| crystal | space group | case | method | E_vac − EF [eV] |
|---|---|---|---|---|
| orthorhombic Sr3Al2Si2 | #71 | (010) slab, film thickness 7.1 Å | DFT-HSE06 | 3.33 |
| monoclinic Sr4RhAg2 | #12 | (110) slab, film thickness 8.8 Å | HSE12 | 2.38 |